Simulation summary

a-Si₃N₄ with 4.3 NH₂/nm² and 4.3 NH/nm², tetrakis(tert-butoxo)hafnium adsorbed, A = 2.33 nm² per cell | transition-state theory on HSE06-D3(BJ)//r2SCAN+rVV10 (remark: not checked against measurements; one patch of a glass that a learned potential made; the slab has a lower form) | Arrhenius activation energy of molecular desorption (250 °C) 1.44 eV | log10 of the rate constant of molecular desorption in s⁻¹ (150 °C) 6.9 | log10 of the rate constant of molecular desorption in s⁻¹ (250 °C) 10.2 | log10 of the rate constant of molecular desorption in s⁻¹ (350 °C) 12.4
amorphous Al₂O₃ with 7.2 OH/nm², WCl5 adsorbed on a full inhibitor layer of (dimethylamino)trimethylsilane (bound by SiMe3(NMe2) + H* → SiC3H9* + C2H7N; 2.7 per nm²), A = 1.11 nm² per cell | transition-state theory on r2SCAN+rVV10 (remark: not checked against measurements; one patch of a glass that a learned potential made; the slab has a lower form; with estimated vibrations) | Arrhenius activation energy of molecular desorption (400 °C) 0.53 eV | log10 of the prefactor of molecular desorption in s⁻¹ (400 °C) 16.7 | log10 of the rate constant of molecular desorption in s⁻¹ (250 °C) 11.5 | log10 of the rate constant of molecular desorption in s⁻¹ (400 °C) 12.7